DFT-r2SCAN gives Al7O23P5 [C2] a cell volume per atom of 12.8 Å³/atom.
DFT-r2SCAN predicts that the iron ruthenium phosphide FeRuP8 [C2] has a ρ_calc of 4.53 g cm⁻³, an energy relative to competing phases of 43 meV/atom and a cohesive energy of 4.20 eV atom⁻¹.
HSE06 with spin-orbit coupling predicts that Hg3Mo8Se16 [R3m] has a computed energy gap of 1.35 eV.
Boltzmann equation in r2SCAN+U predicts that the zinc tungsten oxide Zn2W3O8 [R-3m] has a wave-like tunneling fraction of the lattice thermal conductivity at room temperature from the Boltzmann transport equation with r2SCAN+U of 3.40 %, a ratio of κ_ph along the most conductive direction to that along the least conductive (300 K, Boltzmann equation, r²SCAN+U) of 3.27, a lattice thermal conductivity along the least conductive direction at room temperature (BTE, r2SCAN+U) of 3.89 W/m-K, an average phonon linewidth-to-frequency ratio at room temperature from the Boltzmann transport equation with r2SCAN+U of 1.11 % and a mean phonon thermal conductivity κ_ph at room temperature calculated using r2SCAN with a Hubbard U correction of 9.80 W/m-K.
DFT-HSE06 predicts that Hf2In6Li6Ni8Pb2TiZr5 [Cm] has a formation energy per atom of -0.43 eV atom⁻¹.
DFT-HSE06 gives InPS2Zn2 [Cmc21] (temperature: 300) a component of the lattice thermal conductivity tensor along c at room temperature (DFT-HSE06, BTE) of 23.59 W/m-K.
Boltzmann equation in PET-MAD, on a structure that the potential relaxed and DFT didn't gives the barium iron nickel arsenide BaFe3NiAs12 [R-3] (temperature: 300, grain: 50) a ratio of coherences' conductivity κ_C to total lattice thermal conductivity at room temperature (Boltzmann equation, machine-learned force field) of 2.25 %, a 4ph share of the total scattering rate of heat-carrying phonons at room temperature (phonon BTE with an ML potential) of 3.2 %, a MLIP-BTE mean free path Λ_50 at 50% thermal conductivity accumulation at room temperature of 99.3 nm, an a-axis lattice thermal conductivity at room temperature (BTE, machine-learned potential) of 10.61 W/m-K, a phononic thermal conductivity κ_ph parallel to the crystallographic b axis at room temperature from the BTE with a machine learning potential (MLP) of 10.61 W/m-K and a MLIP-based BTE lattice thermal conductivity along c at room temperature of 11.31 W/m-K.
r2SCAN+U gives the lanthanum titanium ruthenium oxide LaTiRuO6 [P6322] a bulk modulus of 150 GPa.
r2SCAN+U gives the magnesium nickel oxide Mg3Ni4O8 [P1] a ρ_calc of 5.08 g cm⁻³ and an energy relative to competing phases of 49 meV/atom.
DFT-HSE06 gives the lithium telluride Li2Te [Pnma] a computed E_g (direct) of 3.41 eV, a computed band gap including spin-orbit coupling of 2.87 eV, a ρ_calc of 3.71 g cm⁻³ and an energy relative to competing phases of 45 meV/atom. In experiments on Li2Te (fluorite, Fm-3m), the density is 3.39 g/cm³ (X-ray).
AMSET without the carriers' screening of phonons (r2SCAN's bands fitted to HSE06's, with spin-orbit coupling) predicts that AsIrSb [P21/c] (temperature: 600, bands: hse06, carriers: holes, doping: 19) has a μ_h (AMSET, 600 K) of 93 cm²/Vs, an AMSET hole mobility along the second-best axis at 600 K of 85 cm²/Vs, a relative contribution of polar optical phonons to hole scattering in the pure crystal at 600 K of 93 %, a Fröhlich scattering rate for holes in the pristine material at 600 K of 41.1 per ps, a μ_h (p = 10¹⁹ cm⁻³, 600 K, AMSET) of 78 cm²/Vs and an electrical conductivity σ computed with AMSET for 10¹⁹ cm⁻³ hole doping at 600 K of 125 S/cm.
DFT-r2SCAN gives Al2AsBi3GaIn [Cm] a cell volume per atom of 31.0 Å³/atom.
DFT-r2SCAN predicts that Hg2In4Pb3 [P-3m1] has a shear modulus of 5 GPa and a Young's modulus (Y) of 14 GPa.
phonons at Γ and the response to a field (r2SCAN+rVV10) predicts that the zinc gold gallium telluride Zn2AuGaTe4 [I-42m] (temperature: 600, bands: hse06, carriers: holes, doping: 19) has an ε_static as supplied to AMSET of 13.0 and an effective polar-mode energy E_po of 22 meV.
a learned potential, quasi-harmonic to first order, on a structure that the potential relaxed and DFT didn't predicts that CrO7SbY2 [Imma] has an α_c (300 K, MLIP) of 7.1 ppm/K.
DFT-PBEsol gives C12Se2Y3 [P-3m1] a phonon-limited resistivity along the most conductive direction at room temperature of 35.02 μΩ-cm, a resistivity anisotropy ρ_max/ρ_min of 2.45, an electron-phonon resistivity at 77 K in the Ziman approximation of 8.26 μΩ-cm, a relative temperature coefficient of the electron-phonon resistivity, d(ln ρ)/dT, at room temperature of 0.381 % per K, a Drude relaxation time at room temperature of 10.3 fs and a Drude plasma frequency ω_p from PBEsol of 3.30 eV.